film of SrCO3(001) on Ba3Nb2O8(0001) by r2SCAN+rVV10 => work of separation 1.08 J/m², shortest distance across 2.40 Å, interface dipole 0.484 eV
film of tetragonal PbTiO3(100) on hexagonal ZnS(10-10) by r2SCAN+rVV10 => work of separation 0.834 J/m², shortest distance across 1.99 Å, interface dipole -1.10 eV
Co2MnSi(110)/La3TaO7(001) Schottky contact by r2SCAN+rVV10 with HSE06 band edges (remark: this method failed a lab check: a barrier's change between two metals on one substrate) => electron barrier 1.74 eV, hole barrier 3.19 eV
film of W3Zr on amorphous ZrO2 by r2SCAN (remark: a learned potential made the glass) => work function of the parted electrode 3.64 eV, unrelaxed work of separation 3.57 J/m²
I-42d CuInTe2(001) on P63/mmc MoTe2(0001) by r2SCAN+rVV10 => work of separation 0.178 J/m², shortest distance across 3.60 Å, interface dipole 0.108 eV
Ni7Co4Fe [No. 2] by r2SCAN => energy of formation -0.03 eV/atom
Cd(10-10)/YCuO2(10-10) Schottky contact, coincidence cell 2 by r2SCAN+rVV10 with HSE06 band edges (remark: this method failed a lab check: a barrier's change between two metals on one substrate) => electron barrier 1.63 eV, hole barrier 2.30 eV
ZrS2/MoS2 van der Waals heterostructure by r2SCAN+rVV10 => binding energy 15.6 meV/Å², spacing 3.31 Å, interface dipole 0.0391 eV
I4/mmm Cs2HgO2(110) on Fd-3m Si(100), fit 3 by r2SCAN+rVV10 => work of separation 1.64 J/m², shortest distance across 1.60 Å, interface dipole -2.29 eV
film of W2C(010) on SrCaSi(001) by r2SCAN+rVV10 => shortest distance across 1.96 Å
Nb2O5(100)/BiGaO3(010) heterointerface by r2SCAN+rVV10 with HSE06 band edges => valence offset (film less substrate) -3.28 eV, conduction offset (film less substrate) -2.11 eV
Fm-3m Pt(111) on P21/c PrCuS2(001) by r2SCAN+rVV10 with HSE06 band edges (remark: this method failed a lab check: a barrier's change between two metals on one substrate; 4f levels left out) => electron barrier 1.29 eV, hole barrier 0.764 eV
Aea2 Si2CN4(100) on Fm-3m SnTe(100) by r2SCAN+rVV10 => work of separation 0.707 J/m², shortest distance across 2.14 Å, interface dipole 1.11 eV
film of TiAl(110) on K3OI(100) by r2SCAN+rVV10 (remark: this method failed a lab check: work of separation) => work of separation 1.41 J/m²
film of hexagonal C(0001) on TiC(100) by r2SCAN+rVV10 => work of separation 0.424 J/m², shortest distance across 3.50 Å, contact potential -0.331 eV
YZn(110)/AlInAs2(100) [zincblende (110)] Schottky contact by r2SCAN+rVV10 with HSE06 band edges (remark: this method failed a lab check: a barrier's change between two metals on one substrate) => electron barrier 0.380 eV, hole barrier 1.02 eV
BaMoO4(101)/Ge2Sb2Te5(0001) heterointerface by r2SCAN+rVV10 with HSE06 band edges => valence offset (film less substrate) -2.51 eV, conduction offset (film less substrate) 2.69 eV
LaPd3(100)/SrCaGe(001) Schottky contact, coincidence cell 3 by r2SCAN+rVV10 with HSE06 band edges (remark: this method failed a lab check: a barrier's change between two metals on one substrate) => electron barrier 0.657 eV, hole barrier 0.199 eV
film of YB4(100) on CaO2H2(0001) by r2SCAN+rVV10 => shortest distance across 1.18 Å, interface dipole 2.01 eV
Ca(001) on Al-terminated 211 MAX-structured Ti2AlC(0001) by r2SCAN+rVV10 => work of separation 1.35 J/m², work of adhesion (at most twice the metal's surface energy) 1.10 J/m², contact angle 0 degrees, spacing 2.68 Å
Al(110)/Cu2ZnSiTe4(110) Schottky contact, coincidence cell 3 by r2SCAN+rVV10 with HSE06 band edges (remark: this method failed a lab check: a barrier's change between two metals on one substrate) => electron barrier 0.0619 eV, hole barrier 0.816 eV
rhombohedral Ga2O3(01-12)/YTaO4(001) heterointerface by r2SCAN+rVV10 with HSE06 band edges => valence offset (film less substrate) -0.599 eV, conduction offset (film less substrate) -1.60 eV
NbSe2(0001)/Na2HgO2(110) Schottky contact by r2SCAN+rVV10 with HSE06 band edges (remark: this method failed a lab check: a barrier's change between two metals on one substrate) => electron barrier 1.95 eV, hole barrier 0.839 eV
film of Si(100) on tetragonal HfO2(100), coincidence cell 2 by r2SCAN+rVV10 => work of separation 1.57 J/m², shortest distance across 1.66 Å, interface dipole 1.91 eV
Fm-3m Co2FeAl(110) on P-4m2 Ga2AsP(100) [zincblende (110)] by r2SCAN+rVV10 with HSE06 band edges (remark: this method failed a lab check: a barrier's change between two metals on one substrate) => electron barrier 0.689 eV, hole barrier 1.07 eV
P-3m1 Rb2PtC2(11-20) on P63/mmc MoTe2(0001) by r2SCAN+rVV10 with HSE06 band edges => valence offset (film less substrate) 0.875 eV, conduction offset (film less substrate) 1.15 eV
NiAl(110) on Al2O3(100) (β-gallia type) by r2SCAN+rVV10 with HSE06 band edges => electron barrier 2.49 eV
P6/mmm HfB2(10-11) on Fm-3m Au(111) by r2SCAN+rVV10 => work of separation 2.63 J/m², shortest distance across 2.24 Å, contact potential -0.850 eV
film of PdCoO2 on GaAs(100) by r2SCAN => interface energy -1.75 J/m²
Fm-3m Pt(111) on Imm2 Cu2GeTe3(010), fit 3 by r2SCAN+rVV10 => work of separation 1.94 J/m², shortest distance across 2.55 Å, contact potential 1.15 eV
film of WB(001) on YbHg(110) by r2SCAN+rVV10 => work of separation 2.59 J/m², shortest distance across 2.33 Å, contact potential 1.23 eV
film of Al(111) on Mg4Nb2O9(0001) by r2SCAN+rVV10 => shortest distance across 1.85 Å, interface dipole 1.14 eV